DFT results

formula & system & functional & remark & transition level above valence band of amorphous Al2O3 (0/-1) [eV] \\
\hline
O vacancy with added N near the amorphous Al$_2$O$_3$/amorphous SiO$_2$ interface & at a depth of 0.6 Å in amorphous Al$_2$O$_3$ from interface 1 & HSE & one site in one model; includes a wider rearrangement of the stack; this method missed its lab check & 3.23 \\